* hydroxylated α-cristobalite SiO₂(101) (single silanols, 4.9 OH/nm²), surface O atom (bonded to Si, and to Hf of the adsorbate; 0.3 Å below the adsorbate-free surface's top heavy atom) beside the adsorbed product of the step O-HfCl3* + NH3 → O-HfCl2(NH2)* + HCl (earlier: HfCl4 binds at O-H and loses Cl as HCl), coverage 0.61 per nm²: HSE06 ΔSCF on r2SCAN+rVV10 geometries (remark: its lab check passed, but had no case like this; the product may have lower forms) core-level O 1s binding energy (from the vacuum level of the adsorbate-free surface, calibrated to one measured line) 537.15 eV, core-level O 1s binding-energy shift (relative to the substrate's own line) -0.80 eV
* bare monoclinic HfO2(-111), surface O atom (bonded to 2 Hf, and to Si of the adsorbate; 0.1 Å above the adsorbate-free surface's top heavy atom) beside reacted SiMe3(NHSiMe3) (split into C3H9Si (on O) and C3H10NSi (on Hf)), coverage 0.76 per nm²: HSE06 ΔSCF on r2SCAN+rVV10 geometries (remark: its lab check passed, but had no case like this; other products may be lower) core-level O 1s binding energy (from the vacuum level of the adsorbate-free surface, calibrated to one measured line) 536.24 eV, core-level O 1s binding-energy shift (relative to the substrate's own line) 0.75 eV
* hydroxylated α-Al2O3(0001), with 15.3 bridging OH per nm², surface O atom (bonded to 2 Al, and to Al of the adsorbate; level with the adsorbate-free surface's top heavy atom) beside the adsorbed product of the step O-H* + AlMe2Cl → O-AlMeCl* + CH4, coverage 0.73 per nm²: PBEsol ΔSCF on r2SCAN+rVV10 geometries (remark: its lab check passed, but had no case like this; the product may have lower forms) core-level O 1s binding energy (from the vacuum level of the adsorbate-free surface, calibrated to one measured line) 534.11 eV, core-level O 1s binding-energy shift (relative to the substrate's own line) -0.23 eV